Task: estimate the r2SCAN result for ordered Hf0.625Zr0.375C [P3m1, #156].
Answer: a-axis lattice constant 3.333 Å and unit cell dimension c 21.06 Å

Task: estimate the WC result for Lu2MoO6(101) [I-42m, #121] (7.7 Å slab).
Answer: ionization energy 6.40 eV

Q: What does HSE06 give for neutral Pb_Te (site 1 of 2) in Pb3CdSeTe3 [Pmmm, #47] (periodic cell with 32 atoms) (remark: doubtful: the moment doesn't fit the electron count, so bands are partly filled on this k-mesh)?
A: The calculated gap between the highest occupied and lowest unoccupied levels is 0.000 eV, the cell spin magnetic moment is 1 μB and the highest spin magnetic moment among all atomic sites is 0.200 μB.

Q: What does r2SCAN give for PtGeS(100) [Pca21, #29] (5.9 Å slab)?
A: The electron affinity χ is 4.58 eV.

Task: estimate the PBEsol result for Ce2Pd2Cd(100) [P4/mbm, #127] (7.7 Å slab).
Answer: magnetic moment per atom 0.32 Bohr magnetons per atom

Task: estimate the PBEsol result for neutral V_O (next to 1 Ge) in melilite-type Ba2FeGe2O7 (periodic cell with 48 atoms).
Answer: cell spin magnetic moment 16 μB and highest spin magnetic moment among all atomic sites 3.309 μB

Task: estimate the WC result for Tl_In in FePd6In [P4/mmm, #123] (sublattice concentration 1/4) (remark: doubtful: it includes the strain energy of another functional's geometry).
Answer: ΔE_sub 1.01 eV

Q: What does r2SCAN+D3(BJ) give for gallium monochloride [C2/m, #12]?
A: The mean atomic volume is 27.0 Å³/atom.

Task: estimate the LDA result for TiV2Sb [P42/mmc].
Answer: N(E) within ~0.4 eV of E_F 1.293 states/eV per atom

Q: What does HSE06 give for B_C (site 2 of 2) in Si8C7Ge [F-43m, #216] (sublattice concentration 1/28) (remark: doubtful: it includes the strain energy of another functional's geometry)?
A: The ΔE_sub is 1.08 eV.

Task: estimate the PBEsol result for S_Bi in SrZnBiF [P4/nmm, #129] (sublattice concentration 1/8) (remark: doubtful).
Answer: ΔE_sub -0.95 eV

Task: estimate the r2SCAN result for TiNiSi-type YPdAl(001) (11.5 Å slab).
Answer: average nearest-neighbor distance 2.653 Å, vertical distance between the film's topmost and bottommost nuclei 10.33 Å and minimum atomic pair distance r_min 2.561 Å